DFT results

Q: What does r2SCAN+rVV10 give for the etch step (*O)SiF3 + HCl(g) + H2O(g) → *OH + H2O(g) + SiClF3(g) (HCl breaking the last Si-O back bond, with H2O as the proton's relay; once the site has reacted with 2 HF) on low-cristobalite SiO2(101) carrying 4.9 single silanol (≡Si–OH) sites per nm² (lateral cell size: 1.63 nm²) (remark: a proton is already shared or passed in the adsorbed state; the saddle covers only a later part of the step; the saddle may be that of another motion)?
A: The ZPE correction to the activation energy from the adsorbed state is -0.05 eV.

Q: What does TASK give for Ga_As near the interface of pseudomorphic In0.5Ga0.5As on InP(001) (In0.5Ga0.5As side of interface 1, d = 1.0 Å, NN = 1 Ga + 3 In) (remark: one site in one model; not converged with the cell's size; the same calculation in HSE06 missed its lab check)?
A: The thermodynamic charge transition level ε(0/-1) referenced to the In0.5Ga0.5As valence band maximum is 0.32 eV.

Task: estimate the r2SCAN+rVV10 result for the band of the C-O stretch of CO bonded to Ru (the lower in wavenumber of 2 such; one mode per cell) at the reacting site after the step Ru(chd)(CO)3 → Ru(chd)(CO)2* + CO (chd = 1,3-cyclohexadiene) on hydroxylated α-Al2O3(0001), with 15.3 bridging OH per nm² (1.4 nm² cell) (remark: not checked against measurements; the product may have lower forms).
Answer: IR intensity per cell with the field normal to the surface 9.7 km/mol

Task: estimate the r2SCAN with HSE06 band edges result for Ba_Zr in ordered Hf0.5Zr0.5O2 in P-1, No. 2 (ordered structure, atoms exchanged with the bulk elements) (remark: not converged with the cell's size; not checked against measurements).
Answer: E_form (E_F at midgap) 6.66 eV and defect charge state q (E_F at midgap) -2 e

Q: What does LAK on r2SCAN geometries give for an O atom (bonded to 4 Zn; 2.95 Å from the defect) at an O vacancy holding one H (charge +1; as H on metal; the missing O was bonded to 1 In and 2 Zn; nearest metals Zn at 1.8 Å, In at 2.0 Å, Zn at 2.6 Å, Zn at 3.4 Å and Zn at 3.4 Å) in a-InGaZnO (In:Ga:Zn = 2:1:3) (remark: such values missed their lab check; a learned potential made the glass; the sign means little, as η is near 1)?
A: The ¹⁷O QCC (C_Q) is 0.90 MHz.

Q: What does RPBE//rev-vdW-DF2 give for the reaction SiCl4* → SiCl3* + Cl* on Si-terminated PtSi(011) (axes b < a < c) precovered with 3.8 PF3 per nm² (periodic surface cell of 1.58 square nanometres) (remark: the layer has a lower arrangement that the search missed; the barrier may be too high, as the path starts above the reactants' lowest state; the surface itself rearranges; the layer rearranges into a higher form than its reference, and a lower one may exist; the reactant is unbound in this method, so this means little)?
A: The activation barrier relative to the adsorbed reactant is 2.12 eV.

Task: estimate the r2SCAN on HSE06 geometries result for P_Ga in zincblende gallium(III) phosphide (charge +1, spin 1/2, about C3v symmetry, nucleus: Ga with 4 P at 2.34 to 2.39 Å, 6.14 Å from the atom with the most spin, mean of 3 alike).
Answer: net spin within the atom's Voronoi cell 0.013 electrons

Task: estimate the r2SCAN+rVV10 result for the reaction NH* → N* + H* (decomposition of an adsorbed fragment; the group's H moves to a surface Ge atom that is bonded to its site) bridging neighbouring atoms of two dimers in one row (Ge and Ge) on clean Ge(001)-(2×1) apart from the reaction site (2.56 nm² simulation cell) (remark: the surface rearranged as it relaxed).
Answer: ΔE_ZPE of activation -0.18 eV and zero-point vibrational contribution to the energy of reaction -0.11 eV

Q: What does r2SCAN on HSE06 geometries give for Se on N's site in wurtzite AlN in P63mc (charge 0, spin 1/2, about Cs symmetry, nucleus: Al with 3 N at 1.88 to 1.89 Å, 1 Se at 2.36 Å and 2 Al at 2.62 to 2.64 Å, with the most spin) (remark: rough, as it's sensitive to the k-mesh)?
A: The quadrupole coupling constant C_Q(²⁷Al) is 3.46 MHz.

Q: What does r2SCAN+rVV10 give for the reaction F* + H* → HF(g) (recombinative desorption) at two top atoms that face each other across a trough (Si-F and Ge-H) on otherwise H-terminated Si(110) (1.25 nm² simulation cell) (remark: not checked against measurements)?
A: The reaction energy to the separated products is 3.04 eV, the ΔE_rxn (adsorbed products, before desorption) is 2.81 eV and the E_des of the gaseous product is 0.22 eV.

Q: What does DFT (PBEsol) give for cubic cadmium telluride in F-43m, No. 216 (under uniaxial tension along [210], all other stress components relaxed)?
A: The true stress in tension at 1% strain is 0.33 GPa, the true stress in tension at 2.5% strain is 0.82 GPa, the true stress in tension at 5% strain is 1.67 GPa, the true stress in tension at 7.5% strain is 2.52 GPa, the true stress in tension at 10% strain is 3.32 GPa and the true stress in tension at 12.5% strain is 4.06 GPa.

Task: estimate the r2SCAN meta-GGA result for an O atom (bonded to 3 In and 1 Zn; 3.22 Å from the defect) at interstitial H (charge -1; as a hydroxyl; nearest metals Zn at 2.5 Å, In at 2.6 Å, In at 2.8 Å, In at 2.9 Å and In at 3.3 Å) in a-InGaZnO (In:Ga:Zn = 10:1:1) (remark: such values missed their lab check; a learned potential made the glass; it may ionize in a larger cell; metals trap two of the electrons, and in HSE06 such forms are almost never as stable as charge +1; the sign means little, as η is near 1).
Answer: ¹⁷O QCC (C_Q) -2.50 MHz and EFG tensor asymmetry 0.92

Task: estimate the RPBE//r2SCAN+rVV10 result for the reaction Mg* + 2 F* + CH3COOH(g) → Mg vacancy + MgF(CH3COO)(g) + HF(g) at a top Mg atom (originally bonded to 5 F) on MgF2 (110) surface (in-plane supercell area: 1.58 nm2) (remark: r2SCAN+rVV10 missed its lab check on which materials etch).
Answer: ΔE_rxn per atom removed (overall reaction) 4.02 eV

Task: estimate the PBEsol ΔSCF on r2SCAN+rVV10 geometries result for a C atom (bonded to 3 H and In; one of 3 alike) of intact adsorbed InMe3 on Si-terminated bare CoSi2(111) surface (outermost trilayer Si-Co-Si) (adsorbate coverage of 0.91 per nm²) (remark: its lab check passed, but had no case like this; at best metastable, as a reacted form is lower).
Answer: C 1s core-level binding energy (CLBE, Fermi-level reference, aligned to one measured peak) 282.08 eV

Task: estimate the HSE06 hybrid DFT result for W on Bi's site in rhombohedral Bi2Te3 in R-3m (remark: a charge may not be stable; a further charge may be stable; this method missed its lab check).
Answer: max. stable charge state q 3 e

Q: What does r2SCAN on HSE06 geometries give for Sc on Ga's site next to a vacancy of Ga in wurtzite GaN in P63mc (charge 0, spin 3/2, about Cs symmetry, nucleus: Ga with 4 N at 1.92 to 1.95 Å, 1.92 Å from the atom with the most spin, mean of 2 alike) (remark: the isotropic part lacks core polarization; in a test radical the isotropic part was over 25% off the all-electron value)?
A: The ⁶⁹Ga isotropic hyperfine coupling is -34.6 MHz and the anisotropic part (A∥ − a_iso)/2 of the ⁶⁹Ga hyperfine interaction is -0.25 MHz.